DFT results

compound & space group & case & functional & remark & result \\
\hline
FeNiTe & - & Co substituting for Fe in a sheet, 1 in 8 & hybrid DFT (HSE06) & doubtful: the cell isn't fully relaxed & DOS near E$_F$ (about ±0.4 eV) 0.109 states/eV per atom; spin polarization ratio near the Fermi energy -18.03 %; net μ$_{spin}$ per cell 31 μB; maximum site-projected spin moment 3.311 μB \\
NaLuSe$_2$(11$\bar{2}$0) surface & R$\bar{3}$m, #166 & film 10.0 angstroms in thickness & DFT (LDA) & - & E$_{vac}$ − E$_{CBM}$ 3.34 eV \\
IrAl$_3$ & P6$_3$/mmc, #194 & platinum-for-iridium substitution (Pt$_{Ir}$), doped with 25% platinum & hybrid DFT (HSE06) & - & DOS near E$_F$ (about ±0.4 eV) 0.137 states/eV per atom \\
TiMn2Ga3 & - & (100) film, about 8 Å thick ({110} on the underlying tetragonal axes), with Sn for the outermost Ga & DFT-PBEsol & - & net spin moment 0.84 μ_B/atom \\